- an O vacancy in amorphous In-Ga-Zn oxide (In:Ga:Zn = 5:1:3), 168-atom sample no. 6, Fermi level at the conduction band minimum, against ½O2: r²SCAN (remark: a learned potential made the glass; not checked against measurements) minimum formation energy among the sites for charge +2 1.36 eV, minimum formation energy among the sites for charge 0 2.75 eV
- CH3C(CH2)(CH3)N* → CH3C(CH2)CH3* + N* on the Mo/Si-terminated (110) surface of tetragonal MoSi2: harmonic transition-state theory on optB88-vdW//rev-vdW-DF2 (remark: the same calculation in rev-vdW-DF2 missed its lab check on barriers) log10 of the forward rate constant in s⁻¹ at 200 °C 8.3, log10 of the forward rate constant in s⁻¹ at 300 °C 9.2, log10 of the forward rate constant in s⁻¹ at 400 °C 9.8, log10 of the reverse rate coefficient in s⁻¹ per surface site at 300 °C, for unit coverages of the reacting species 6.3
- Si/Co(0001) adlayer system with atomic Si, 0.85 nm² surface supercell: RPBE//rev-vdW-DF2 (remark: not checked against measurements; at best metastable in rev-vdW-DF2) mean reaction energy per adsorbate for forming the adlayer from SiH4(g) and H2(g), at 16.5 nm⁻² -0.30 eV
- SiH3(NMe2) adsorbed on hydroxylated rutile SnO2(110), with 4.7 terminal OH and 4.7 bridging OH per nm², undissociated, 0.78 molecules/nm²: r²SCAN+rVV10 closest H···N hydrogen-bonding contact, surface O-H as donor 1.45 Å, largest adsorption-induced change in Si-N bond length 0.052 Å, largest adsorption-induced change in C-N bond length 0.027 Å
- Cu (Fm-3m), Pt on Cu's site: r²SCAN (remark: the same calculation in PBEsol missed its lab check) relaxation volume ΔV_rel 4.9 Å³, slope of the defect formation energy versus biaxial strain in the (111) plane (tensile positive) -64 meV/%, dE_f/dε (uniaxial stress ∥ [100], tensile ε > 0) -8 meV/%
- reaction Rh(cod)Cp(g) + 69/2 O3(g) → Rh(s) + 13 CO2(g) + 69/2 O2(g) + 17/2 H2O(g), cod: 1,5-cyclooctadiene: r²SCAN+rVV10//rev-vdW-DF2 (remark: this method missed its lab check, putting depositions too far uphill) ΔE_rxn (electronic) -133.36 eV, free energy change of the reaction at 200 °C, 1 bar of each gas -147.18 eV, free energy change of the reaction at 300 °C, 1 bar of each gas -150.19 eV, free energy change of the reaction at 400 °C, 1 bar of each gas -153.12 eV
- gas-phase electron-impact dissociative ionization e + AsO2H → AsO2⁺ + H + 2e: B2GP-PLYP-D3(BJ)//ωB97X-D3(BJ) (remark: not checked against measurements) thermochemical reaction threshold ΔE(0 K) 13.13 eV
- F_O in amorphous In-Ga oxide (In:Ga = 1:1), at an O position whose bonds measured 1.88 and 1.90 Å to Ga and 2.18 Å to In before the defect was introduced: HSE (remark: a learned potential made the glass; not checked against measurements; one site in one model; may include the glass's own relaxation) transition level (+/−) below Ec -0.66 eV
- bare (110) face of tungsten, (cyclopentadienyl)tris(dimethylamido)hafnium adsorbed on a full inhibitor layer of octylphosphonic acid (bound by OctPO3H2 → PC8H18O3* + ½ H2; 5.4 per nm²), less one molecule per cell,, surface cell area 1.48 nm², p = 10 Pa: transition-state theory on r²SCAN+rVV10 (remark: not checked against measurements; the reference layer relaxed to a lower form; with estimated vibrations) log₁₀ of the equilibrium fractional surface coverage of the undissociated molecule at 250 °C, reactions excluded -9.6
- amorphous InGaZnO4, 24 Zn atoms, quenched sample no. 2, free of defects: r²SCAN with semicore states (remark: such values missed their lab check; a learned potential made the glass) overall mean magnitude of the ⁶⁷Zn NMR quadrupolar coupling C_Q 24.4 MHz, mean absolute ⁶⁷Zn quadrupolar coupling constant C_Q over the 21 sites coordinated by 4 O atoms 25.8 MHz
- gas-phase dissociative ionization e⁻ + Au(PMe3) → Au + PMe3⁺ + 2 e⁻: PBE0-D3(BJ)//ωB97X-D3(BJ) (remark: not checked against measurements) thermochemical reaction threshold ΔE(0 K) 9.02 eV
- one Mo-for-Si substitution 1.9 Å deep in TaSi2(10-12) with Si termination: BEEF-vdW on rescaled rev-vdW-DF2 geometries (remark: the same calculation in rev-vdW-DF2 missed its lab check on pure metals) formation energy of substitutional Mo on the Si site (referenced to the elemental solids) 1.82 eV, segregation energy ΔE_seg referenced to a like site 4.2 Å beneath the surface (negative values favour this site) -0.29 eV
- N1 Nb1 (P-6m2), Co diffusion via vacancies, substitutional on the Nb site, paired with V_Nb: RPBE on r²SCAN geometries (remark: not checked against measurements) solute–vacancy binding energy (positive = attractive) 0.75 eV
- gas-phase reaction Fe(thd)2 → Fe(thd) + thd, thd: 2,2,6,6-tetramethyl-3,5-heptanedionato: a collision-limit estimate on ωB97M(2)//PBE0-D3(BJ) (remark: not checked against measurements; a ground state's spin is unsure) upper limit of log10 k∞ (k∞ in s⁻¹) at 200 °C -31.1, upper limit of log10 k∞ (k∞ in s⁻¹) at 300 °C -21.8, upper limit of log10 k∞ (k∞ in s⁻¹) at 400 °C -15.3
- Mo (Im-3m), free-standing (100) slab, 0.63 nm thick,, 4 layers of atoms, upper face decorated with ordered hydrogen adatoms (10.1 nm⁻²), J ∥ [011], T = 300 K: PBEsol on rescaled r²SCAN geometries (remark: not checked against measurements; for the clean film: functionals differ widely on its moments) ballistic conductance ratio G/G_clean (same crystallographic direction) 0.852
- N_O in amorphous Ga-Zn oxide (Ga:Zn = 5:1), O site originally coordinated by three Ga atoms at 1.84, 1.92 and 1.96 Å: DD-PBE0 (remark: a learned potential made the glass; not checked against measurements, and a related check on crystals missed; one site in one model) reaction energy ΔE for V_O (charge 0) + ½N2 → filled site (charge -1) with EF at the conduction band minimum (negative if favourable) -1.60 eV, reaction energy ΔE for V_O (charge +2) + ½N2 → filled site (charge -1) with EF at the conduction band minimum (negative if favourable) -2.96 eV
- gaseous W(OSiCl(OSiH3)2)Cl4: ωB97X-D3(BJ) net dipole moment 2.33 D
- amorphous phase of In-Ga-Zn-O with 4:2:3 cation stoichiometry, O vacancy holding two H (charge +2): r²SCAN (remark: not checked against measurements; a learned potential made the glass; without the cell's charged background, about 0.2 eV higher per unit of positive charge; with the core hole its sign may differ) average over 6 defect sites of the mean initial-state O 1s core-level binding-energy shift of non-hydroxyl O atoms within 4 Å of the defect, relative to the same atoms without the defect 0.21 eV, initial-state O 1s binding energy shift (averaged over non-hydroxyl O within 4 Å of the defect, relative to the same atoms in the defect-free structure, minimum of 6 sites) 0.10 eV, highest of 6 per-site averages of the initial-state O 1s XPS binding energy shift for non-hydroxyl oxygen within 4 Å of the defect, with respect to the same atoms in its absence 0.32 eV
- gaseous SnH2(CF3), name: dihydrido(trifluoromethyl)tin: PBE0-D3(BJ)//ωB97X-D3(BJ) (remark: not checked against measurements) vertical ionization energy 8.92 eV, IP_ad 7.99 eV, electron affinity (vertical) 1.85 eV, EA (adiabatic) 2.52 eV, E(neutral) − E(anion) at the anion's equilibrium geometry 3.05 eV
- amorphous gallium zinc oxide with an atomic Ga:Zn ratio of 1:1, Ga atom (neighbours O at 1.75, 1.83 and 1.83 Å; nearest metal Zn at 2.66 Å; 2.08 Å from the defect) at an O vacancy holding one H (charge 0; as H on metal; the missing O was bonded to 2 Ga and 2 Zn; nearest metals Zn at 1.9 Å, Ga at 2.1 Å, Ga at 2.1 Å, Zn at 2.3 Å and Zn at 3.2 Å): r²SCAN (remark: not checked against measurements; a learned potential made the glass; this method's Ga and In couplings were 30 to 70% too small in two measured radicals; the isotropic part lacks core polarization; this form is never the stable one in HSE06) isotropic hyperfine parameter for ⁶⁹Ga 388 MHz, ⁶⁹Ga principal hyperfine coupling (smallest in magnitude) 334 MHz, intermediate-magnitude principal component of the gallium-69 hyperfine interaction 336 MHz, ⁶⁹Ga HFC tensor principal value of greatest magnitude 493 MHz
- 180° DW on (11-20) in wurtzite-type Al0.750In0.250N, armchair IDB, one random alloy configuration, 240 sites: LDA on r²SCAN+rVV10 geometries (remark: not checked against measurements) domain-wall energy 312 mJ/m², mean Eb for domain wall motion by one step, wall kept flat 281 mJ/m²
- gas-phase reaction Ti(SiMe3)Cl3 → TiCl3 + SiMe3: CCSD(T)//PBE0-D3(BJ) (remark: not checked against measurements) BDE_298 198.4 kJ/mol
- a-Si3N4 slab terminated by NH2 (4.3 nm⁻²) and NH (4.3 nm⁻²), reaction N-[C2H6ClSi]* + MoCl5 → N-MoCl4* + [C2H6ClSi]Cl at a full inhibitor layer of dichlorodimethylsilane (bound by SiMe2Cl2 + H* → SiC2H6Cl* + HCl; 2.6 per nm²), surface cell area 1.16 nm², p = 10 Pa: transition-state theory on rev-vdW-DF2//r²SCAN+rVV10 (remark: not checked against measurements; from a constrained structure, not a true saddle; its edge-sharing tetrahedra may be unusually reactive; its electronic state is in doubt; one patch of a glass that a learned potential made; the final products' energy is unknown; the slab has a lower form; with estimated vibrations) log10 of the site-normalised net rate (s⁻¹) at 250 °C, parallel reactions not considered -31.9, log10 of the site-normalised net rate (s⁻¹) at 400 °C, parallel reactions not considered -25.2, log10 of the site-normalised net rate (s⁻¹) at 550 °C, parallel reactions not considered -21.0
- Al1 Sb1 (F-43m), O at an interstitial site (O_i): HSE O–Al nearest-neighbour bond length for charge 0 1.71 Å, O–Al nearest-neighbour bond length for charge -2 1.85 Å